DFT results

## TaPd3 (001) surface (space group Pmmn), thickness t = 9.7 Å
optB88-vdW results
WF: 4.86 eV

## L11 PdAg (space group R-3m)
DFT-PBEsol results
density of electronic states g(E) within roughly 0.4 eV on either side of the Fermi level: 0.494 states/eV per atom